First-principles data

According to B3LYP-D4/C-PCM, the first transition state in the aqueous cleavage of the Si-N bond of Si(NH2)-NH at a corner of the cage Si4(NH)6, whose other corners bear H (a cluster model of silicon nitride) by F⁻ (3 further explicit waters, etchant at 1 mol/L, associative path; at this point: Si-F forms) has a Si-N distance (bond to the leaving group) of 1.800 Å, a magnitude of the imaginary frequency of 132 cm-1, a Si-F distance (forming bond) of 2.350 Å and an angle between the forming bond and the bond to the leaving group of 179 degrees. According to optB88-vdW//rev-vdW-DF2, MoO2Cl2 (space group Cc) (remark: has imaginary modes; on a k-mesh that can miss the band edges) has a theoretical band gap of 1.97 eV. At the r2SCAN on r2SCAN+rVV10 geometries level, the adsorbed product of the step O-H* + MoO2Cl2 → O-MoO2Cl* + HCl on (0001) surface of 4H-SiC with every top-layer Si atom terminated by a single OH (coverage = 1.02/nm2) (remark: an idealized termination; the product may have lower forms) shows a shift of the vacuum level by the adsorbate (relative to the adsorbate-free surface) of 1.11 eV. At the r2SCAN+rVV10//rev-vdW-DF2 level, incoming H atom adsorbed on Rh(211) with 9.4 NH per nm² already on the surface (slab area 1.07 × 10⁻¹⁴ cm² per cell) (remark: the same calculation in rev-vdW-DF2 missed its lab check on clean surfaces; the slab's lower magnetic state isn't used) shows a formation energy (against H2(g)) of -0.50 eV and a change in adsorption energy from the clean surface (positive if weaker) of 0.17 eV. At the HSE06 level, the vacancy–carbon complex (V_{O}–C_{O}) in C-type scandium oxide (lowest-energy state along the hop path) (remark: a rival form or path lies close; not checked against measurements) shows a lowest principal value of the elastic dipole (positive if it expands the crystal) (charge 0) of -10.3 eV, a middle principal value of the elastic dipole (positive if it expands the crystal) (charge 0) of 1.8 eV and a highest principal value of the elastic dipole (positive if it expands the crystal) (charge 0) of 7.0 eV. At the RPBE//r2SCAN+rVV10 level, the etch step (*Si)2SiF2 + F2(g) → (*Si)SiF3 + *SiF (F2 breaking the Si-Si back bond; once the site has reacted with 1 HF) on Si(100)-(2×1), with one H on each dimer atom (1.18 nm² cell) (remark: not checked against measurements) shows a reaction energy (from the separated reactants to the product) of -6.77 eV. According to r2SCAN, the oxygen–oxygen complex (O_{i}–O_{i}) in m-hafnium oxide (C1-symmetric defect at the 3-fold O site, q = +1) has a bond length O-O (the shortest at the defect) of 1.401 Å, a bond length O-O (the 2nd shortest at the defect) of 1.481 Å and a net spin moment of 1 μB. At the r2SCAN level, a gallium monovacancy in β-gallium oxide (space group C2/m) (Ga sublattice position coordinated by 4 O atoms, mean separation 1.84 Å, total spin magnetization 3 μB (charge state +2), 2 μB (charge state +1)) (remark: the same atoms are lower as another defect; the spin is unsure; one charge would lose its carrier to a band) shows a mass-weighted displacement ΔQ between the charge states (+2/+1) of 7.21 amu^½ Å and a largest displacement of an atom between the charge states (+2/+1) of 0.65 Å. At the B3LYP-D4/C-PCM with 12 explicit outer waters level, [Fe(C2H3O2)2(H2O)4]+ in aqueous media (octahedral, sextet, ligand bound by 2 carboxyl O; ligand, in any protonation state: acetate) shows a mean bond length from Fe to the ligand's carboxyl O of 1.990 Å, a mean bond length from Fe to water of 2.072 Å, a number of hydrogen bonds donated to the outer waters of 6 and a number of hydrogen bonds accepted from the outer waters of 5. At the r2SCAN-D4//ωB97X-D3(BJ) level, the gas-phase dissociation BMe2Et → BMeEt + CH3 (remark: not checked against measurements) shows a bond dissociation energy at 0 K of 4.06 eV. According to ωB97M-V//ωB97X-D3(BJ), the gas-phase dissociative ionization e⁻ + InMe2(iPr) → InMe2 + iPr⁺ + 2 e⁻ (remark: not checked against measurements) has a thermochemical threshold energy at 0 K of 9.53 eV. According to rev-vdW-DF2, the transfer of the cyclopentadienyl ring from adsorbed CpAl(N(CH3)2)2 to the Al/Ni-terminated NiAl(110) surface to leave adsorbed Al(N(CH3)2)2 (remark: this method missed its lab check) has an activation barrier from the adsorbed reactant of 0.76 eV and an energy of the transition state relative to the gas-phase reactant of -1.73 eV. According to RPBE//rev-vdW-DF2, conversion of the ring species cyclo[C(CCH3)CCCHCH]* to cyclo[C(CCH2)CCCHCH]* with release of H* onto Ni/Si-terminated NiSi(111) (remark: not checked against measurements) has a reaction energy (each species adsorbed separately) of 0.07 eV. At the rev-vdW-DF2 level, the reaction between adsorbed Ru(acac)3 and one O adatom that leaves Ru(CH3C(O)CHC(CH2)O)(acac)2 and OH bound to Ru(10-11) (acac: acetylacetonate) (remark: this method puts whole depositions too far uphill; close to its periodic image, so may depend on the cell's size) shows a reaction energy (each species adsorbed separately) of -0.09 eV. According to ωB97M-V//ωB97X-D3(BJ), Cl⁺ loss from the rearranged gas-phase CHClI2⁺ ion to give CHI2 (remark: not checked against measurements) has a dissociation energy at 0 K of 6.94 eV. According to r2SCAN+rVV10, a 4-layer stack of InSe in AbbA BaaB AbbA BaaB stacking (registry given bottom first, anions in caps) (remark: not checked against measurements) has a valence band maximum relative to the vacuum above (at 0.11 of the way from Γ to K) of -5.748 eV, a share of the valence band maximum on layer 1 from the bottom of 15 %, a share of the valence band maximum on layer 2 from the bottom of 35 %, a share of the valence band maximum on layer 3 from the bottom of 35 %, a share of the valence band maximum on layer 4 from the bottom of 15 % and a conduction band minimum relative to the vacuum above (at Γ) of -4.545 eV. At the r2SCAN+rVV10 level, (1,3-cyclohexadiene)(p-cymene)ruthenium adsorbed on a full inhibitor layer of bis(dimethylamino)dimethylsilane (bound by SiMe2(NMe2)2 + H* → SiC4H12N* + C2H7N; 0.7 per nm²) on methyl-functionalized amorphous SiO2 (model of SiOCH) with 2.8 Si-CH3/nm² and 1.4 OH/nm² (1.45 nm² of surface per supercell) (remark: one patch of a glass that a learned potential made; the slab may have a lower form) shows a shortest distance from the molecule's C to the surface's H of 2.69 Å, a height of the precursor's Ru above the undisturbed layer's top heavy atom of 0.9 Å and a net Bader charge of the adsorbed molecule of 0.02 e. According to r2SCAN ΔSCF on HSE06 geometries, a Zr atom (bonded to 7 O at 2.03 to 2.37 Å; 6.3 Å into the orthorhombic Hf0.5Zr0.5O2 from the interface) in a stack of amorphous SiO2 with an orthorhombic Hf0.5Zr0.5O2(100) overlayer (remark: atoms' shifts narrowly missed their lab check; one small model of the interface; the alloy is an ordered stand-in) has a core-level Zr 3d binding-energy shift (relative to the mean line inside the orthorhombic Hf0.5Zr0.5O2) of -0.01 eV. According to r2SCAN+rVV10, the reaction Hf* + 4 F* → Hf vacancy + HfF4(g) at a top Hf atom (originally bonded to 6 F) on non-crystalline HfF4 (periodic surface cell, 1.39 nm² in area) (remark: not checked against measurements; one site of one small amorphous model) has a desorption energy of the etch product of 3.00 eV. At the B3LYP-D4/C-PCM level, the second transition state in the aqueous cleavage of the Si-Cl bond of Si(OSiH3)(OH)2-Cl (a cluster model of SiO2 with leftover Cl) by HF (3 further explicit waters, etchant at 1 mol/L, associative path; at this point: Si-Cl breaks) shows a Si-Cl distance (bond to the leaving group) of 2.601 Å and a magnitude of the imaginary frequency of 78 cm-1. According to scalar-relativistic ωB97M-V, a two-atom system of uncharged In and Bi in free space (spin-polarized (unrestricted), lowest state found) (remark: unlike r2SCAN's) has a net number of unpaired spins (0.45 Å apart) of 2 and a net number of unpaired spins (0.5 Å apart) of 2. According to r2SCAN+rVV10, a free-standing (110) film of 4 cation layers cut from tetragonal (P42/nmc) Hf0.5Zr0.5O2 (indexed on a 3.6 × 3.6 × 5.2 Å cell, Hf and Zr in alternate planes, with 2 × (O replaced by 2 F) on each face per 26 Å² cell) (remark: not checked against measurements; the film left that phase as it relaxed, and what it became depends on the search) has an excess energy per surface area (mean of both faces, relative to the crystal and free HF and H2O at 0 K) of -1.537 J/m², an energy relative to the bulk monoclinic (P21/c) phase and free HF and H2O at 0 K of -534.0 meV per cation and a magnitude of the difference between its faces' vacuum levels of 0.00 eV. At the PBEsol + Boltzmann transport with a constant mean free path level, D022 VNi3 (space group I4/mmm) (r2SCAN structure) (remark: the same calculation in r2SCAN missed its lab check) shows an apparent carrier density from the size of the mean Hall coefficient at 295 K of 14.9 ×10²² cm⁻³ and a Hall mobility at 295 K per nm of mean free path of 0.358 cm²/(V s). At the r2SCAN+rVV10 level, a shorted capacitor of polar (Pca21) Hf0.5Zr0.5O2 (001) between TiN(110) electrodes (8 cation planes thick, ordered alloy, rock-salt TiN strained to fit the film, abrupt single-domain model, polarization counted from cubic fluorite) (remark: not checked against measurements) shows an out-of-plane zero-field polarization of the structure in the film's middle (counted from cubic fluorite) of 40.0 μC/cm², an electric displacement field in the film's middle of 37.1 μC/cm², an out-of-plane strain in the film's middle (relative to the bulk at the same in-plane lattice) of 0.5 % and a mean out-of-plane polar cation-anion offset in the bulk of 0.29 Å.